Computed values

r2SCAN+rVV10 gives a-C0.76H0.24 (density 1.823 g/cm³) (remark: a learned potential made the glass) a Young modulus of 154 GPa, a mean coordination number ⟨r⟩ of 3.14, an average bond distance of 1.438 angstrom, an energy of formation of 0.314 eV/atom and a mean normal stress (positive in compression) of -0.15 GPa.
a learned potential predicts that a-SiO2-La2O3 (molar ratio 96.9:3.1) has a ρ of 2.437 g/cm3, a number density of atoms of 65.87 atoms/nm³ and an average cation coordination number of 4.109.